Relaxed structures from a DFT study of the reaction O-Hf(NEtMe)3* + O → O-HfO(NEtMe)2* + NEtMe (ligand's substitution by a radical; following O-H* + Hf(NEtMe)4 → O-Hf(NEtMe)3* + HNEtMe; the grafted Hf is bonded to two O of the surface) on hydroxylated monoclinic HfO2(-111), with 2.3 terminal OH and 2.3 bridging OH per nm²

They can include metastable forms and reference structures, such as a clean host or a free molecule. Learned potentials proposed many of the starting structures, and made any amorphous part.

A slab (C6H27Hf37N2O79, net moment 1 μB), relaxed in r2SCAN+rVV10 with the first 45 atoms held:
151
Lattice="11.8704 0 0 -4.9449 11.0328 0 0 0 27.5" pbc="T T F"
H 5.751 0.775 6.004
H 0.148 4.439 6
H 6.411 8.122 6.001
O 6.536 0.742 6.556
O 0.933 4.409 6.553
O 7.196 8.091 6.554
H 7.313 2.317 6.789
H 1.708 5.995 6.787
H -3.897 9.674 6.787
O 7.827 3.063 7.194
O 2.221 6.74 7.193
O -3.384 10.418 7.194
O 10.59 0.437 7.717
O 4.985 4.115 7.717
O -0.62 7.793 7.717
O 4.18 0.523 7.891
O -1.425 4.201 7.891
O 4.84 7.878 7.891
O 1.743 1.992 8.309
Hf 9.5 2.307 8.263
O 8.008 5.67 8.308
Hf 3.895 5.984 8.263
O 2.403 9.348 8.307
Hf -1.71 9.662 8.263
Hf 6.26 0.164 8.485
O 8.253 0.694 8.528
Hf 3.756 2.563 8.468
Hf 0.655 3.841 8.484
O 2.648 4.372 8.528
Hf -1.849 6.241 8.467
Hf 6.92 7.519 8.484
O -2.957 8.05 8.527
Hf 4.416 9.918 8.467
Hf 0.508 0.409 8.787
Hf 6.774 4.087 8.787
Hf 1.168 7.764 8.787
O 5.817 2.116 9.188
O 0.213 5.793 9.187
O 6.478 9.47 9.187
O -0.556 2.245 9.378
O 5.71 5.923 9.378
O 0.104 9.6 9.378
O 8.502 3.201 9.728
O 2.897 6.879 9.728
O -2.708 10.556 9.728
O 3.696 2.755 10.429
O -1.908 6.453 10.441
O 4.363 10.118 10.432
O 6.606 0.145 10.79
O 1.005 3.827 10.786
O 7.287 7.506 10.806
O 0.209 0.292 10.941
O 6.473 3.98 10.934
O 0.862 7.662 10.949
Hf 5.494 1.974 11.289
Hf -0.126 5.664 11.312
Hf 6.155 9.329 11.291
Hf -0.267 2.274 11.533
Hf 5.999 5.959 11.538
O 4.224 0.413 11.629
O -1.385 4.082 11.605
O 4.887 7.77 11.611
Hf 0.387 9.637 11.61
O 9.625 1.674 11.666
Hf 8.512 3.483 11.746
O 4.018 5.367 11.662
Hf 2.9 7.182 11.742
O -1.587 9.03 11.706
Hf -2.683 10.849 11.754
Hf 8.355 0.118 11.976
Hf 2.756 3.808 11.959
Hf -2.819 7.448 12.025
O 1.777 1.789 12.347
O 2.437 9.159 12.35
O 8.036 5.461 12.361
O 7.226 1.945 12.501
O 1.627 5.642 12.499
O -3.967 9.309 12.529
O 4.563 3.021 12.825
O 5.206 10.351 12.838
O -1.068 6.629 12.888
O -0.277 2.536 13.561
O 5.978 6.206 13.573
O 0.371 9.885 13.637
O 8.799 3.482 13.898
O 3.203 7.198 13.902
O 2.423 3.698 14.032
O -2.391 10.894 13.98
O -3.188 7.316 14.14
O 3.098 11.031 14.079
Hf 1.479 1.695 14.487
Hf 7.735 5.342 14.484
Hf 2.096 9.042 14.491
O 6.25 8.747 14.73
Hf -3.668 9.312 14.73
O 5.601 1.442 14.808
Hf 7.588 1.928 14.813
Hf 4.503 3.269 14.776
O 0.008 5.024 14.797
Hf 1.99 5.603 14.782
Hf 5.133 10.566 14.795
Hf -1.097 6.785 14.94
O 0.217 0.104 14.955
Hf -1.269 3.418 15.031
O 6.52 3.792 15.019
Hf 4.985 7.155 15.014
O 0.92 7.42 15.02
Hf -0.615 10.952 15.227
O 9.671 1.556 15.433
O 4.063 5.274 15.42
O -1.53 8.862 15.367
O 3.252 1.814 15.508
O 9.492 5.228 15.558
O 3.93 9.01 15.567
O 0.425 2.676 16.098
O 6.683 6.407 16.117
O 1.208 10.069 16.081
H 0.963 3.424 16.472
H 7.195 7.163 16.462
H 1.696 10.796 16.537
O 1.782 4.935 16.725
O 7.366 1.39 16.772
O -3.767 8.906 16.758
H 2.644 4.827 17.137
H 8.212 1.346 17.227
O -1.235 10.728 17.156
N -1.001 7.027 17.355
Hf -1.961 8.979 17.386
H 0.67 8.334 17.482
H -0.795 4.291 17.698
H 9.149 5.928 17.779
H 1.031 6.664 17.905
C 0.266 7.443 17.981
C -1.76 6.146 18.248
C -1.068 4.837 18.601
H 0.119 7.667 19.055
H -1.729 4.211 19.205
H -0.141 4.999 19.152
H -1.966 6.675 19.206
H 7.594 7.984 19.237
H -0.552 10.999 19.37
N -2.622 9.209 19.614
C 7.922 8.75 19.939
H 7.223 9.593 19.855
H 0.055 9.629 20.314
C -0.617 10.488 20.332
C -2.041 10.058 20.623
H -2.697 10.94 20.716
H 7.871 8.378 20.968
H 4.673 0.133 21.113
H -2.117 9.542 21.592

A slab (C6H27Hf37N2O79, net moment 1 μB), relaxed in r2SCAN+rVV10 with the first 45 atoms held:
151
Lattice="11.8704 0 0 -4.9449 11.0328 0 0 0 27.5" pbc="T T F"
H 5.751 0.775 6.004
H 0.148 4.439 6
H 6.411 8.122 6.001
O 6.536 0.742 6.556
O 0.933 4.409 6.553
O 7.196 8.091 6.554
H 7.313 2.317 6.789
H 1.708 5.995 6.787
H -3.897 9.674 6.787
O 7.827 3.063 7.194
O 2.221 6.74 7.193
O -3.384 10.418 7.194
O 10.59 0.437 7.717
O 4.985 4.115 7.717
O -0.62 7.793 7.717
O 4.18 0.523 7.891
O -1.425 4.201 7.891
O 4.84 7.878 7.891
O 1.743 1.992 8.309
Hf 9.5 2.307 8.263
O 8.008 5.67 8.308
Hf 3.895 5.984 8.263
O 2.403 9.348 8.307
Hf -1.71 9.662 8.263
Hf 6.26 0.164 8.485
O 8.253 0.694 8.528
Hf 3.756 2.563 8.468
Hf 0.655 3.841 8.484
O 2.648 4.372 8.528
Hf -1.849 6.241 8.467
Hf 6.92 7.519 8.484
O -2.957 8.05 8.527
Hf 4.416 9.918 8.467
Hf 0.508 0.409 8.787
Hf 6.774 4.087 8.787
Hf 1.168 7.764 8.787
O 5.817 2.116 9.188
O 0.213 5.793 9.187
O 6.478 9.47 9.187
O -0.556 2.245 9.378
O 5.71 5.923 9.378
O 0.104 9.6 9.378
O 8.502 3.201 9.728
O 2.897 6.879 9.728
O -2.708 10.556 9.728
O 3.696 2.756 10.43
O -1.908 6.451 10.441
O 4.363 10.118 10.432
O 6.606 0.145 10.79
O 1.005 3.827 10.786
O 7.286 7.506 10.806
O 0.209 0.293 10.94
O 6.472 3.979 10.934
O 0.862 7.661 10.95
Hf 5.493 1.974 11.289
Hf -0.125 5.664 11.313
Hf 6.155 9.329 11.29
Hf -0.268 2.274 11.533
Hf 5.999 5.959 11.538
O 4.224 0.413 11.628
O -1.385 4.082 11.607
O 4.887 7.77 11.613
Hf 0.387 9.637 11.61
O 9.624 1.675 11.665
Hf 8.511 3.483 11.746
O 4.019 5.366 11.661
Hf 2.9 7.18 11.742
O -1.587 9.03 11.705
Hf -2.682 10.85 11.753
Hf 8.355 0.119 11.975
Hf 2.756 3.808 11.961
Hf -2.819 7.447 12.024
O 1.776 1.79 12.347
O 2.439 9.16 12.347
O 8.035 5.46 12.361
O 7.225 1.946 12.501
O 1.628 5.641 12.5
O -3.966 9.31 12.526
O 4.56 3.018 12.829
O 5.209 10.357 12.836
O -1.068 6.629 12.887
O -0.28 2.531 13.563
O 5.976 6.201 13.573
O 0.372 9.884 13.637
O 8.797 3.482 13.9
O 3.203 7.197 13.903
O 2.422 3.696 14.037
O -2.392 10.9 13.979
O 8.045 -0.001 14.077
O -3.188 7.312 14.137
Hf 1.479 1.695 14.485
Hf 7.733 5.341 14.484
Hf 2.1 9.042 14.487
O 6.249 8.747 14.719
Hf -3.667 9.311 14.724
O 5.597 1.441 14.81
Hf 7.585 1.928 14.814
Hf 4.5 3.265 14.781
O 0.006 5.023 14.794
Hf 1.987 5.604 14.786
Hf 5.134 10.566 14.794
Hf -1.097 6.785 14.94
O 0.22 0.105 14.97
Hf -1.271 3.418 15.031
O 6.517 3.792 15.019
Hf 4.986 7.154 15.014
O 0.918 7.422 15.016
Hf -0.613 10.945 15.232
O 9.671 1.556 15.436
O 4.059 5.273 15.423
O -1.541 8.867 15.363
O 3.245 1.81 15.524
O 9.491 5.227 15.562
O 3.933 9.011 15.565
O 0.423 2.682 16.105
O 6.682 6.408 16.115
O 1.218 10.069 16.073
H 0.958 3.437 16.47
H 7.194 7.164 16.463
H 1.7 10.791 16.54
O 1.769 4.949 16.733
O -3.773 8.887 16.741
O 7.367 1.393 16.773
H 2.632 4.846 17.145
H 8.212 1.351 17.228
O -1.202 10.708 17.162
N -1.001 7.031 17.344
H 0.697 8.299 17.412
Hf -1.967 8.97 17.388
H -0.798 4.321 17.781
H 9.139 5.948 17.769
H 1.655 0.843 17.874
C 0.239 7.492 17.993
H 0.981 6.691 18.071
C -1.782 6.184 18.254
C -1.099 4.886 18.665
H 0.232 0.588 18.907
C 1.282 0.881 18.895
H 0.044 7.862 19.023
H 1.362 1.91 19.248
H -0.192 5.067 19.242
H -2.014 6.742 19.191
H -1.777 4.275 19.264
N -2.927 9.634 19.392
H 7.681 7.968 19.504
H 3.177 0.281 19.701
C -2.811 11.011 19.808
C 7.853 8.924 19.997
H 6.934 9.52 19.953
H 1.81 0.085 20.85
H -3.797 8.753 21.059

A slab (C6H27Hf37N2O79, net moment 1 μB), relaxed in r2SCAN+rVV10 with the first 45 atoms held:
151
Lattice="11.8704 0 0 -4.9449 11.0328 0 0 0 27.5" pbc="T T F"
H 5.751 0.775 6.004
H 0.148 4.439 6
H 6.411 8.122 6.001
O 6.536 0.742 6.556
O 0.933 4.409 6.553
O 7.196 8.091 6.554
H 7.313 2.317 6.789
H 1.708 5.995 6.787
H -3.897 9.674 6.787
O 7.827 3.063 7.194
O 2.221 6.74 7.193
O -3.384 10.418 7.194
O 10.59 0.437 7.717
O 4.985 4.115 7.717
O -0.62 7.793 7.717
O 4.18 0.523 7.891
O -1.425 4.201 7.891
O 4.84 7.878 7.891
O 1.743 1.992 8.309
Hf 9.5 2.307 8.263
O 8.008 5.67 8.308
Hf 3.895 5.984 8.263
O 2.403 9.348 8.307
Hf -1.71 9.662 8.263
Hf 6.26 0.164 8.485
O 8.253 0.694 8.528
Hf 3.756 2.563 8.468
Hf 0.655 3.841 8.484
O 2.648 4.372 8.528
Hf -1.849 6.241 8.467
Hf 6.92 7.519 8.484
O -2.957 8.05 8.527
Hf 4.416 9.918 8.467
Hf 0.508 0.409 8.787
Hf 6.774 4.087 8.787
Hf 1.168 7.764 8.787
O 5.817 2.116 9.188
O 0.213 5.793 9.187
O 6.478 9.47 9.187
O -0.556 2.245 9.378
O 5.71 5.923 9.378
O 0.104 9.6 9.378
O 8.502 3.201 9.728
O 2.897 6.879 9.728
O -2.708 10.556 9.728
O 3.695 2.755 10.43
O -1.909 6.45 10.441
O 4.363 10.117 10.432
O 6.606 0.145 10.79
O 1.004 3.826 10.786
O 7.286 7.506 10.806
O 0.209 0.293 10.94
O 6.472 3.979 10.934
O 0.863 7.662 10.949
Hf 5.493 1.974 11.289
Hf -0.125 5.664 11.313
Hf 6.155 9.329 11.291
Hf -0.267 2.274 11.534
Hf 6 5.959 11.538
O 4.224 0.413 11.628
O -1.384 4.081 11.609
O 4.887 7.77 11.614
Hf 0.387 9.637 11.609
O 9.624 1.674 11.664
Hf 8.511 3.483 11.746
O 4.019 5.366 11.661
Hf 2.9 7.18 11.742
O -1.587 9.031 11.705
Hf -2.683 10.85 11.754
Hf 8.355 0.118 11.975
Hf 2.756 3.808 11.961
Hf -2.818 7.447 12.023
O 1.776 1.79 12.348
O 2.439 9.159 12.348
O 8.035 5.459 12.36
O 7.225 1.945 12.501
O 1.628 5.641 12.499
O -3.966 9.309 12.527
O 4.561 3.019 12.828
O 5.21 10.357 12.837
O -1.068 6.63 12.886
O -0.281 2.526 13.564
O 5.976 6.201 13.573
O 0.372 9.885 13.636
O 8.797 3.48 13.899
O 3.203 7.197 13.903
O 2.42 3.696 14.035
O -2.396 10.899 13.978
O -3.188 7.311 14.137
O 3.1 11.031 14.078
Hf 1.479 1.695 14.488
Hf 7.734 5.34 14.484
Hf 2.098 9.042 14.488
O 6.248 8.746 14.721
Hf -3.667 9.308 14.724
O 5.598 1.441 14.809
Hf 7.585 1.927 14.814
Hf 4.5 3.267 14.78
O 0.006 5.022 14.788
Hf 1.987 5.604 14.785
Hf 5.134 10.565 14.795
Hf -1.097 6.785 14.94
O 0.221 0.103 14.983
Hf -1.271 3.418 15.031
O 6.518 3.79 15.019
Hf 4.986 7.153 15.014
O 0.917 7.422 15.016
Hf -0.617 10.947 15.229
O 9.671 1.555 15.438
O 4.058 5.272 15.423
O -1.541 8.868 15.36
O 3.247 1.812 15.517
O 9.492 5.225 15.56
O 3.932 9.011 15.566
O 0.42 2.683 16.108
O 6.681 6.405 16.112
O 1.213 10.067 16.075
H 0.955 3.438 16.473
H 7.192 7.155 16.474
H 1.696 10.792 16.539
O 1.767 4.947 16.73
O -3.773 8.887 16.748
O 7.366 1.39 16.773
H 2.627 4.843 17.147
H 8.213 1.348 17.225
O -1.213 10.711 17.155
N -0.999 7.03 17.336
H 0.704 8.291 17.423
Hf -1.97 8.966 17.387
H 0.788 0.254 17.681
H 9.131 5.956 17.74
H -0.794 4.343 17.855
C 0.241 7.479 17.994
H 0.979 6.675 18.067
C -1.806 6.208 18.247
C 0.719 0.499 18.738
C -1.131 4.925 18.715
H -0.284 0.881 18.938
H 1.444 1.282 18.956
H 0.043 7.837 19.028
H -2.074 6.794 19.159
H -1.828 4.323 19.301
H -0.249 5.125 19.323
H 7.199 9.498 19.279
N -2.634 9.806 19.431
C -3.986 10.282 19.606
H -0.664 10.209 20.009
C -1.686 10.368 20.35
H 3.087 0.41 20.475
H -4.165 10.518 20.662
H -1.817 9.9 21.336
